compound & method & distance to the nearest Al atom at the step's foot [Å] & magnitude of the Hirshfeld spin moment at the step's foot [μ_B] \\
\hline
single Al adatom at a B-type step on Al(111) & r²SCAN+rVV10 & 2.70 & 0.00 \\